According to HSE06 on r2SCAN geometries, a Ga atom (bonded to 5 O at 1.88 to 2.03 Å) in amorphous Ga-Zn-O with Ga:Zn = 5:1 (defect-free, melt-quenched sample 8) (remark: such values missed their lab check; a learned potential made the glass) has a quadrupole coupling C_Q of ⁷¹Ga of 7.7 MHz.